Simulation summary

* a 4-atom Pd cluster on bare RuAl(110), lowest form found, unreacted with the surface: RPBE (remark: the same calculation in r2SCAN+rVV10 missed its lab check; this method wrongly makes the bulk metal magnetic) E_f/atom, referenced to the bulk metal -0.22 eV